Calculations on AgZnGaTe3 (space group No. 8) with HSE yield a calculated direct gap E_g,dir of 0.903 eV.
Calculations on molybdenum-site manganese in A15 Mo3Sn (on 1 of 24 sublattice sites) with HSE (remark: doubtful) yield a net magnetic moment of the simulation cell (spin only) of 3.159 μB.
Calculations on a (101) film of Fe4CoSi (about 11 Å thick (on the ordered crystal's own axes), with Mn for the outermost Fe) with GGA-PBEsol yield a calculated E_gap of 0.00 eV.
With r²SCAN+SOC, we obtain for Ru3PtAl4 (space group No. 166) a calculated E_gap of 0.00 eV.
Calculations on PbCdSnS3 (space group P3m1) with r²SCAN yield a m_h* (harmonic average over directions) of 0.455 m_e.
With SOGGA, we obtain for the (010) face of La6ZnIn5 (space group No. 65) (16.4 Å thick) (remark: doubtful: the cells may differ in a second way, such as a distortion that only some of them made, so their differences needn't come from the stated change) a work function φ of 3.01 eV.
With r²SCAN+D3(BJ), we obtain for a neutral indium-on-gallium antisite defect (next to 1 In and 3 S) in In3GaSe2S2 (space group No. 6) (supercell size: 32 atoms, reference: pure elements) a defect formation enthalpy ΔH_f of -0.09 eV.
With r²SCAN, we obtain for the (11-20) face of Zr4AsN2S (space group No. 187) (5.1 Å thick) a surface energy σ of 1.65 J m⁻².
Calculations on V2CrC2 (space group No. 36) with r²SCAN (remark: doubtful) yield a lattice constant b of 9.268 Å.
With r²SCAN, we obtain for the (10-10) face of TiNbFe4 (space group No. 164) (4.0 Å thick) (remark: doubtful: it includes the strain energy of another functional's geometry) a surface energy σ of 2.49 J m⁻².
With HSE06+D3(BJ), we obtain for Tl3Al2GaSe4Te2 (space group No. 8) (remark: doubtful: it includes the strain energy of another functional's geometry) a Tl3Ga3Se4Te2–Tl3Al3Se4Te2 mixing energy (Cm endmembers as reference) of -16.59 meV/atom.
Calculations on a (010) surface slab of Zr3Pt3ZnAl2 (film thickness ca. 12 Å, Miller–Bravais indices {10-10} in the hexagonal parent, Ni substitution at the outermost Pt positions) with HSE yield a calculated E_gap of 0.00 eV.
Calculations on CoB (space group I41/amd) with r²SCAN yield an electronic density of states near the Fermi level (within about 0.4 eV) of 0.613 states/eV per atom.
With HSE03, we obtain for silicon-site cadmium in C40 CrSi2 (4.17% Cd-doped) a calculated HOMO-LUMO energy gap ΔE_HL of 0.186 eV, a net magnetic moment of the simulation cell (spin only) of 2 μB and a maximum site-projected spin moment of 1.584 μB.
With r²SCAN, we obtain for the (10-10) face of InNiF6 (space group No. 148) (4.4 Å thick) a mean nearest-neighbour (NN) spacing of 1.870 Å, a slab thickness d between the centres of the outermost atoms of 4.811 Å and a shortest interatomic distance of 1.728 Å.
With HSE, we obtain for the (0001) face of CaY3 (space group No. 194) (11.4 Å thick) an electronic density of states near the Fermi level (within about 0.2 eV) of 2.235 states/eV per atom.